When Pd2LaKO4 [P4/mmm] is calculated with r2SCAN, the formation energy is -1.8 eV per atom.